First-principles data

orthorhombic Ga5ZnTi2 (space group No. 65) by DFT (PBEsol) -> softest optical mode frequency at q = 0 (negative if unstable) 72.29 cm⁻¹
CaLa2In (space group P4/mmm) by DFT (PBEsol) -> softest optical mode frequency at q = 0 (negative if unstable) 70.01 cm⁻¹